* CH2OH adsorbed on Mo(110) precovered with 6.2 I per nm², 1.12 nm² cell: r2SCAN+rVV10//rev-vdW-DF2 (remark: the same calculation in rev-vdW-DF2 missed its lab check on clean surfaces) formation energy taking CH4(g), H2O(g) and H2(g) as reference states 1.43 eV, weakening of adsorption relative to the clean surface (positive if weaker) 0.96 eV
* aqueous oxidation of the Si-H bond in SiF3-H by H2O2 with NH3, nonconcerted oxidation, 3 additional explicit H₂O, 1 M preformed etchant complex: r2SCAN-D4/SMD//B3LYP-D4 (remark: this method missed its lab check) overall free-energy barrier ΔG‡ (25 °C, largest climb from the reactants or any earlier minimum, even an off-pathway one) 33.9 kJ mol⁻¹, per-bond log10 TST rate (rate in s⁻¹) for 1 M preassociated etchant at T = 25 °C 6.9
* amorphous In-Ga-Zn oxide (In:Ga:Zn = 1:3:2), O atom (bonded to 2 In and 2 Ga; to 2 In and 1 Ga without the defect; 3.13 Å from the defect) at interstitial H (charge +1; as a hydroxyl; nearest metals Zn at 2.3 Å, In at 2.6 Å, Ga at 2.8 Å, Zn at 2.9 Å and Ga at 2.9 Å): DFT (r2SCAN) (remark: not checked against measurements; a learned potential made the glass; includes a lasting rearrangement of the glass; without the cell's charged background, about 0.2 eV higher per unit of positive charge; with the core hole its sign may differ) initial-state chemical shift of the O 1s binding energy from its mean in the defect-free film 0.04 eV, O 1s binding energy shift in the initial-state approximation, relative to the same atom without the defect -0.16 eV
* gaseous AlMe3(C2H4), name: (ethylene)trimethylaluminium: binary-encounter-Bethe (BEB) theory on G0W0 levels//ωB97X-D3(BJ) (remark: not checked against measurements) Maxwellian electron-impact ionization rate coefficient at Te = 2 eV 5e-16 m³/s, Maxwellian electron-impact ionization rate coefficient at Te = 3 eV 4.1e-15 m³/s, Maxwellian electron-impact ionization rate coefficient at Te = 5 eV 2.7e-14 m³/s, Maxwellian electron-impact ionization rate coefficient at Te = 10 eV 1.4e-13 m³/s
* the reaction CHCHCHCCH* → CHCHCH* + CHC* on Al-terminated NiAl(100): optB88-vdW//rev-vdW-DF2 (remark: the same calculation in rev-vdW-DF2 missed its lab check) activation energy (Ea) relative to the adsorbed reactant state 1.45 eV
* gas-phase reaction Mo(CH3O)2Cl2 + CH3OH → Mo(CH3O)3Cl + HCl: collision-limit rate theory on PW6B95-D3(BJ)//ωB97X-D3(BJ) (remark: the same calculation in ωB97M-V missed its lab check on rates; no saddle was found, and the real rate may be far lower) log10 of an upper bound on the high-pressure-limit rate coefficient in cm³ molecule⁻¹ s⁻¹ at 100 °C -14.4, log10 of an upper bound on the high-pressure-limit rate coefficient in cm³ molecule⁻¹ s⁻¹ at 200 °C -13.7, log10 of an upper bound on the high-pressure-limit rate coefficient in cm³ molecule⁻¹ s⁻¹ at 300 °C -13.1, log10 of an upper bound on the high-pressure-limit rate coefficient in cm³ molecule⁻¹ s⁻¹ at 400 °C -12.8
* amorphous LaAlO3, one N2 molecule, at one cell's bottleneck, centred 1.47 Å from the nearest atom of the undisturbed glass, closest contact N to O 2.46 Å: PBE0-D3(BJ) on r2SCAN+rVV10 geometries (remark: not checked against measurements; a learned potential made the glass; bonds of the glass change; the gas only turns or shifts at the saddle; one of the path's saddles is unconfirmed, so the barrier may be too low; a lower path may be missing) percolation barrier for permeation through the glass, measured from the free gas 3.17 eV, activation energy for diffusion, from the most stable site to the top of the easiest path through the glass 2.55 eV
* InGaZnO4 (amorphous), In atom (with a share of the trapped electrons; neighbours O at 2.16, 2.24, 2.25 and 2.54 Å; nearest metal In at 2.90 Å; 1.76 Å from the defect) at an O vacancy holding one H (charge -1; as H on metal; the missing O was bonded to 2 In and 1 Zn; nearest metals In at 1.8 Å, In at 1.9 Å, Zn at 2.2 Å, Ga at 2.8 Å and Ga at 3.0 Å): LAK ΔSCF on r2SCAN geometries (remark: not checked against measurements; a learned potential made the glass; the structure isn't a minimum in HSE06; it may ionize in a larger cell; metals trap two of the electrons, and in HSE06 such forms are almost never as stable as charge +1; without the cell's charged background, about 0.2 eV higher per unit of positive charge) indium 3d core-level binding energy minus its mean value in the film without defects -0.30 eV
* o-HfO2 (Pca2_1), magnesium replacing hafnium, overall spin moment 1 μB when the defect charge is -1, 0 μB when it is -2: DD-r2SCAN (remark: one charge is never the lowest (negative U); such values missed their lab check) free-to-bound emission linewidth at 0 K (electron capture in charge state -1) 0.57 eV
* the aqueous cleavage of the In-P bond of In(OH)2(H2O)-PH2 (a cluster model of InP) by OH⁻, 1 further explicit water, etchant at 1 mol/L, a second alternative to the lowest path found, hydrolysis: LC-ωPBE-D3(BJ)/SMD//B3LYP-D4 (remark: this method missed its lab check; the metal has fewer neighbors than in many solids, so may react far more easily than its film; the metal may hold too few waters; with so few waters the barrier may be far off; ωB97M-V's barriers on metals are below measured ones) overall free-energy barrier ΔG‡ (25 °C, largest climb from the reactants or any earlier minimum) 108.7 kJ mol⁻¹
* wurtzite AlN, palladium replacing aluminum, q = -3, defect density 1×10²⁰ cm⁻³, without phonon-carrier scattering, orientational average: PBEsol (partly with r2SCAN force constants) + T-matrix and Boltzmann transport (remark: the same calculation in r2SCAN missed its lab check on dopants that give free carriers; the defect's scattering is probably a little low; from a small supercell, whose images affect the defect strongly; rough, as an atom is too loosely held to be harmonic) relative decrease in lattice thermal conductivity κL at 300 K 69 %, defect-induced thermal resistivity at 300 K 7.1 m K/kW
* Al4Sb3As (P-43m), interstitial Mg, an ordered alloy: r2SCAN+rVV10 with HSE06 band edges (remark: a further charge may be stable; a lower state may be missing) highest thermodynamically stable charge state 2 e
* titanium silicide TiSi2 (Cmcm), iridium replacing silicon, lowest-energy inequivalent site: PBEsol on r2SCAN geometries (remark: not checked against measurements) dissolution energy of Ir with elemental bulk Ir and Si as reference states -0.33 eV
* amorphous In-Zn oxide (In:Zn = 1:2), O atom (bonded to 1 In and 3 Zn; 3.81 Å from the defect) at an O vacancy with one H 2.9 Å away (charge -1; as H on metal; the missing O was bonded to 4 Zn; the metals nearest to the vacant site are Zn at 1.5 Å, Zn at 1.6 Å, Zn at 1.8 Å, Zn at 2.3 Å and Zn at 3.2 Å): HSE06 on r2SCAN geometries (remark: such values missed their lab check; a learned potential made the glass; it may ionize in a larger cell; metals trap two of the electrons, and in HSE06 such forms are almost never as stable as charge +1; the sign means little, as η is near 1) C_Q (e²qQ/h) of ¹⁷O 2.87 MHz
* bilayer of MoSiGeN4 (N-Ge-N-Mo-N-Si-N from the bottom) on MoSi2N4 in AbBcBbA BcCaCcB stacking, sites labeled bottom to top, uppercase for anions and lowercase for cations, strained to the same lattice parameter: rev-vdW-DF2 (remark: not checked against measurements) theoretical bandgap 0.85 eV
* gaseous Ru(vtms)(CO)3, name: tricarbonyl(vinyltrimethylsilane)ruthenium: binary-encounter-Bethe (BEB) theory on G0W0 levels//ωB97X-D3(BJ) (remark: not checked against measurements) maximum total electron-impact ionization cross section 33.7 Å², E(σ_max) for electron-impact ionization 76 eV
* Hf (P6_3/mmc), tensile axis ∥ [10-10], all other σij = 0: DFT (r2SCAN) (remark: past the first instability in r2SCAN) true stress σ at a tensile strain of 22.5% 13.9 GPa, true stress σ at a tensile strain of 25% 13.6 GPa, true stress σ at a tensile strain of 27.5% 12.8 GPa
* m-ZrO2(001) with 7.5 bridging OH nm⁻², after Cl substitution of 1.9 OH nm⁻², A = 1.07 nm² per surface cell: r2SCAN+rVV10 vacuum-referenced VBM of the slab's upper half -7.37 eV, lowest unoccupied state in the upper half of the slab, referenced to the vacuum level -3.36 eV
* an O vacancy near the interface of amorphous Al2O3 on amorphous SiO2, 1.2 Å into the amorphous Al2O3 from interface 1: HISS (remark: one site in one model; a metastable level in HSE06; includes a wider rearrangement of the stack; an unsure charge correction; a lower structure may be missing; the same calculation in HSE06 missed its lab check) ε(+2/+1) − E_VBM, a-Al2O3 5.20 eV
* Cu (Fm-3m), ordered P-for-Cu substitution (1 per 16 Cu sites), Cu15P, no net charge, symmetry Im-3m, stretched along [110], other stresses zero: DFT (r2SCAN) transverse strain ε⊥ orthogonal to [001] and the load under an applied tensile strain of 1% 0.2 %, transverse strain ε⊥ orthogonal to [001] and the load under an applied tensile strain of 2.5% 0.4 %, transverse strain ε⊥ orthogonal to [001] and the load under an applied tensile strain of 5% 1.0 %, transverse strain ε⊥ orthogonal to [001] and the load under an applied tensile strain of 6.2% 1.3 %, transverse strain ε⊥ orthogonal to [001] and the load under an applied tensile strain of 7.5% 1.8 %, transverse strain ε⊥ orthogonal to [001] and the load under an applied tensile strain of 8.8% 2.3 %
* non-crystalline In-Zn oxide of metal composition In:Zn = 1:5, O atom (bonded to 2 In and 2 Zn; 3.96 Å from the defect) at an O vacancy holding one H (charge +1; as H on metal; the missing O was bonded to 1 In and 3 Zn; nearest metals Zn at 2.1 Å, Zn at 2.2 Å, Zn at 2.4 Å, In at 2.4 Å and Zn at 3.1 Å): HSE06 on r2SCAN geometries (remark: such values missed their lab check; a learned potential made the glass) C_Q (e²qQ/h) of ¹⁷O 3.15 MHz
* zircon-type HfSiO4, defect pair of hydrogen in an interstitial position and aluminum replacing silicon, charge -1, spin 1/2, about C1 symmetry, nucleus: O with 1 Al at 1.74 Å and 2 Hf at 2.04 to 2.15 Å, 2.13 Å from the atom with the most spin: hybrid DFT (HSE06) (remark: this charge is never the stable one) smallest-magnitude principal value of the ¹⁷O hyperfine tensor -29.6 MHz, intermediate-magnitude principal value of the ¹⁷O hyperfine tensor -29.6 MHz, ¹⁷O principal hyperfine coupling constant (largest in magnitude) -58.2 MHz, core spin-polarisation contribution to A_iso(¹⁷O) 7.22 MHz
* Nd-substituted polar orthorhombic HfO2 with Nd on 6.25% of cation sites and 1.56% of the O sites vacant to compensate it, (001) epitaxial film, 0% biaxial strain, alloy modeled by one Hf30Nd2O63 SQS: r2SCAN+rVV10 Q_Bader(Nd), mean 2.20 e, Q_Bader(Hf), mean 2.73 e, Q_Bader(O), mean -1.37 e
* near-interface O vacancy in HfO2/GaAs(110), 4.2 Å into the amorphous HfO2 from interface 1, the upper (110) face of GaAs against HfO2, at a site bonded to 4 Hf, Fermi level at the VBM of GaAs, against O2 molecules: DFT (r2SCAN) (remark: one site in one model; a lower electronic state wasn't relaxed; not checked against measurements) defect formation energy E_f for q = -2 9.14 eV